α-aluminum oxide, Pt at the Al position, charge 0, spin 1/2, about C1 symmetry, nucleus: Pt with 6 O at 2.00 to 2.19 Å, part of the defect and with the most spin / hybrid DFT (HSE06) (remark: transition-metal guests' couplings missed their lab check; much of the isotropic part may be the PAW potential's error; the orbital term is left out, and may be large) / A_iso(¹⁹⁵Pt) -618 MHz
diamond cubic silicon, complex formed by a Pt substitutional and a Sn substitutional, charge +1, spin 1/2, about Cs symmetry, nucleus: Pt with 3 Si at 2.34 to 2.35 Å and 1 Sn at 2.59 Å, part of the defect, 2.35 Å from the atom with the most spin / DD-PBE0 on HSE06 geometries (remark: transition-metal guests' couplings missed their lab check; much of the isotropic part may be the PAW potential's error; the orbital term is left out, and may be large) / A_iso(¹⁹⁵Pt) -149 MHz